regular Si-Si bond with added 2 F near the interface of SiO2 on Si0.75Ge0.25(001) strained to Si, 1.5 Å deep in Si0.75Ge0.25, measured from interface 1; hybrid DFT (HSE06) (remark: one site in one model; shallow levels aren't counted; includes a wider rearrangement of the stack; its depth differs with its charge); sole stable charge state within the Si0.75Ge0.25 band gap 0.00 e